According to GGA-PBEsol, a random distribution of Ru on the Hf sublattice of HfN (hafnium(III) nitride) (Fm3̄m) (Hf-site fraction 6%, overall site fraction 2.9/100) (remark: many defects may have changed form on relaxing) has a closest Ru···Ru contact of 2.61 angstrom, a minimum Ru–Hf nearest-neighbor distance of 2.57 angstrom, a minimum Ru–N nearest-neighbor distance of 1.97 angstrom, a closest Hf···Hf contact of 3.03 angstrom, a minimum Hf–N nearest-neighbor distance of 2.06 angstrom and a closest N···N contact of 2.87 angstrom.